Calculated properties

DFT (r2SCAN) run on As4AuCu3La2 (P-4m2, no. 115), 197Au Mössbauer spectroscopy finished: quadrupole splitting (Au) = -0.31 mm/s, field gradient Vzz (Au) = -2.92 ×10²¹ V/m², field gradient's asymmetry (Au) = 0.00
DFT (r2SCAN) run on IrLa2Ni3Si4 (P-4m2, no. 115), 193Ir Mössbauer spectroscopy finished: quadrupole splitting (Ir) = -1.42 mm/s, field gradient Vzz (Ir) = -9.19 ×10²¹ V/m², field gradient's asymmetry (Ir) = 0.00
DFT (r2SCAN) run on La8CoAu2 (C2/m), 197Au Mössbauer spectrum finished: quadrupole splitting (Au) = 2.13 mm/s, field gradient Vzz (Au) = 19.3 ×10²¹ V/m², field gradient's asymmetry (Au) = 0.50
DFT (r2SCAN) run on Sr2Rh4AuSb3 (P-4m2), 197Au Mössbauer spectrum finished: quadrupole splitting (Au) = 0.47 mm/s, field gradient Vzz (Au) = 4.44 ×10²¹ V/m², field gradient's asymmetry (Au) = 0.00
DFT (r2SCAN) run on Au2Cs4O (C2/m, no. 12), 197Au Mössbauer spectroscopy finished: quadrupole splitting (Au) = 0.43 mm/s, field gradient Vzz (Au) = 4.00 ×10²¹ V/m², field gradient's asymmetry (Au) = 0.12
DFT (r2SCAN) run on YAuO2 (P63/mmc), 197Au Mössbauer spectrum finished: quadrupole splitting (Au) = -3.93 mm/s, field gradient Vzz (Au) = -37.0 ×10²¹ V/m², field gradient's asymmetry (Au) = 0.00
DFT (r2SCAN) run on VMoRhIr (Pmmm), 193Ir Mössbauer spectrum finished: quadrupole splitting (Ir) = 0.62 mm/s, field gradient Vzz (Ir) = 3.84 ×10²¹ V/m², field gradient's asymmetry (Ir) = 0.49
DFT (r2SCAN) run on AuCrPd6 (P4/mmm, no. 123), 197Au Mössbauer spectroscopy finished: quadrupole splitting (Au) = 0.25 mm/s, field gradient Vzz (Au) = 2.34 ×10²¹ V/m², field gradient's asymmetry (Au) = 0.00
DFT (r2SCAN) run on GaIr2LaTi (I-4m2, no. 119), 193Ir Mössbauer spectroscopy finished: quadrupole splitting (Ir) = -5.05 mm/s, field gradient Vzz (Ir) = -29.8 ×10²¹ V/m², field gradient's asymmetry (Ir) = 0.78
DFT (r2SCAN) run on Au2Ge4NbZr (P4mm, no. 99), 197Au Mössbauer spectroscopy finished: quadrupole splitting (Au) = 1.46 mm/s, field gradient Vzz (Au) = 13.8 ×10²¹ V/m², field gradient's asymmetry (Au) = 0.00
r2SCAN+rVV10 run on AuCeRbS3 (Cmcm, no. 63), 197Au Mössbauer spectroscopy finished: quadrupole splitting (Au) = -1.79 mm/s, field gradient Vzz (Au) = -16.8 ×10²¹ V/m², field gradient's asymmetry (Au) = 0.18
DFT (r2SCAN) run on IrMoNb6 (Amm2, no. 38), 193Ir Mössbauer spectroscopy finished: quadrupole splitting (Ir) = 0.63 mm/s, field gradient Vzz (Ir) = 3.81 ×10²¹ V/m², field gradient's asymmetry (Ir) = 0.65
DFT (r2SCAN) run on Cs2Cu3F12Ir (R-3m, no. 166), 193Ir Mössbauer spectroscopy finished: quadrupole splitting (Ir) = -7.09 mm/s, field gradient Vzz (Ir) = -45.9 ×10²¹ V/m², field gradient's asymmetry (Ir) = 0.05
r2SCAN+rVV10 run on AuGaTe3 (P-1, no. 2), 197Au Mössbauer spectroscopy finished: quadrupole splitting (Au) = 2.54 mm/s, field gradient Vzz (Au) = 23.4 ×10²¹ V/m², field gradient's asymmetry (Au) = 0.35
DFT (r2SCAN) run on AuHfNb (P4/nmm, no. 129), 197Au Mössbauer spectroscopy finished: quadrupole splitting (Au) = -1.98 mm/s, field gradient Vzz (Au) = -18.6 ×10²¹ V/m², field gradient's asymmetry (Au) = 0.00
DFT (r2SCAN) run on As2IrSr (R-3m, no. 166), 193Ir Mössbauer spectroscopy finished: quadrupole splitting (Ir) = 1.50 mm/s, field gradient Vzz (Ir) = 9.71 ×10²¹ V/m², field gradient's asymmetry (Ir) = 0.00